{"compound": "germanium(IV) selenide", "space_group": "R-3m, #166", "system": "constrained to the HfSe2 lattice", "expt.": "unstrained GeSe2 (P21/c): band gap 2.5 eV (crystalline)", "method": "HSE06+D3(BJ)", "remark": "doubtful", "calculated E_g (direct) [eV]": 0.682}
{"compound": "GeTe2", "space_group": "Fdd2", "method": "rev-vdW-DF2", "calculated E_g (direct) [eV]": 0.319}